Task: estimate the transition-state theory on rev-vdW-DF2//r2SCAN+rVV10 (no better than guessing on published processes) result for the initial uptake of PCl3 with no inhibitor on Ge(100)-(2×1), with one H on each dimer atom versus amorphous SiO2 with 4.1 OH per nm² (precursor at 10 Pa) (remark: this method missed its lab check on sticking probabilities; first steps on ideal surfaces, not a film's selectivity; one patch of a glass that a learned potential made; the limits are for a further step that takes 1 s or no time; the slab has a lower form; this approach missed its lab check on selectivity; uptake on H-terminated Ge is rough).
Answer: lower bound on log10 of the ratio of the uptake rate on H-terminated Ge to that on SiO$_2$ at 400 °C -4.7, lower bound on log10 of the ratio of the uptake rate on H-terminated Ge to that on SiO$_2$ at 500 °C -5.8 and lower bound on log10 of the ratio of the uptake rate on H-terminated Ge to that on SiO$_2$ at 600 °C -6.6